First-principles data

Q: What does MACE-MPA-0 (machine-learned potential) give for Ba2RuTaO6 (space group P4/mmm, tetragonal)?
A: The lowest optical-branch frequency at the BZ center (negative for an imaginary mode) is 87.11 1/cm.

Task: estimate the HSE06@PBE result for MgSnZn2O4 (space group P-42m) (-0.8% uniaxial strain along [001]) (remark: doubtful: the step to a band edge, which was taken from another method's bands, may not hold here).
Answer: theoretical electronic band gap 1.48 eV

Task: estimate the PBE result for cubic PbVO3 (space group Pm-3m) (spins alternating (111) planes) (remark: doubtful).
Answer: ΔE with respect to the FM-initialized state 0.96 meV per V atom

Q: What does PET-OMat-S (machine-learned potential) give for ordered NiGe0.5Si0.5 (space group Pmn21, orthorhombic)?
A: The volume per atom is 12.9 A^3/atom.

Q: What does HSE06 give for Li5NCl2 (space group R-3m, rhombohedral) (+1.5% uniaxial strain along [1-100], other dimensions held)?
A: The theoretical electronic band gap is 3.14 eV.

Q: What does rev-vdW-DF2 give for B6N5Sb (space group R32, rhombohedral)?
A: The m_e* is 0.75 m₀.

Q: What does rSCAN give for In2TeSe (space group P-6m2) (remark: doubtful: it includes the strain energy of another functional's geometry)?
A: The formation enthalpy is -0.55 eV/atom.

Q: What does r²SCAN give for ordered Hf0.125Ti0.875Si (space group Pm, monoclinic) (+1% uniaxial strain along [010], other dimensions held)?
A: The density of states N(E) averaged over approximately E_F ± 0.4 eV is 0.365 states/eV per atom, the E(ε) − E(0) is 1.173 meV atom⁻¹ and the tension-positive uniaxial stress is 2.655 GPa.

Task: estimate the PBEsol result for CsGeBrCl2 (space group P4/mmm, tetragonal) (on the lattice of CsSnBrCl2).
Answer: hole conductivity effective mass (directional harmonic mean) 0.143 m₀

Task: estimate the PBEsol result for Cs4NBr (space group P-43m, cubic) (remark: without LO-TO splitting).
Answer: highest-frequency Γ mode without LO–TO splitting 224 1/cm

Task: estimate the PBEsol result for La2NiMnS6 (space group Fm-3m, cubic).
Answer: magnetic moment per atom 0.34 μB per atom

Task: estimate the PBEsol result for monoclinic Ba2BiTaO6.
Answer: smallest first-neighbour distance of bismuth 2.339 Å and largest Bi–ligand distance in the first coordination shell 2.343 Å

Q: What does r²SCAN give for KMn4Fe3O12 (space group Im-3, cubic)?
A: The theoretical E_g sampled on the k-grid (possibly larger than the full-zone gap, set to 0 when less than 0.1 eV) is 0.00 eV.

Q: What does SevenNet-0 (machine-learned potential) give for Ba2ZrPbO6 (space group P4/mmm, tetragonal)?
A: The lowest optical-branch frequency at the BZ center (negative for an imaginary mode) is -72.03 1/cm.

Q: What does PBEsol give for ordered Mg0.25Cd0.5Zn0.25S (space group P3m1, trigonal) (P3m1 order with 30% unlike pairs)?
A: The D_calc is 4.048 g cm⁻³, the mean distance to the closest neighbouring atom is 2.422 Å, the lattice constant a is 3.997 Å and the c-axis lattice parameter is 26.26 Å.

Q: What does PET-OMat-S (machine-learned potential) give for Na6VWO8 (space group P2, monoclinic) (remark: without LO-TO splitting)?
A: The highest-frequency Γ mode without LO–TO splitting is 733 1/cm.